DFT results

L12 Ni3Sn (+3% biaxial strain in the (001) plane) was studied in PBEsol, where its softest optical mode frequency at q = 0 (negative if unstable) equals 123.6 cm⁻¹. SrTiO3 [R-3] was studied in PBEsol, where its softest optical mode frequency at q = 0 (negative if unstable) equals 134.9 cm⁻¹. Within r²SCAN, Cs2SrF4 [I4/mmm] (-1% biaxial strain in the (001) plane) is found to have a softest optical mode frequency at q = 0 (negative if unstable) of 41.26 cm⁻¹, a direction-averaged optical dielectric constant of 2.174, a polarization-averaged long-wavelength refractive index of 1.474 and an optical anisotropy Δn (n_e − n_o) of 0.011. defect zinc blende Si3P4 was studied in PBEsol, where its softest optical mode frequency at q = 0 (negative if unstable) equals 141.5 cm⁻¹. Sr2ZnO3 [Pnma] was studied in rigid-ion Morse (force field), where its softest optical mode frequency at q = 0 (negative if unstable) equals 46.71 cm⁻¹. Within SevenNet-l3i5 (machine-learned potential), Sr2CaGaN3 [P4/mmm] is found to have a softest optical mode frequency at q = 0 (negative if unstable) of 61.26 cm⁻¹. Within MACE-MPA-0+D3(BJ) (machine-learned potential), YHBrI [P63mc] (at 2 GPa) is found to have a softest optical mode frequency at q = 0 (negative if unstable) of 25.70 cm⁻¹. Within HSE06, Rb2CuAuC4 [Pmmm] (at 1 GPa) is found to have a softest optical mode frequency at q = 0 (negative if unstable) of 26.63 cm⁻¹.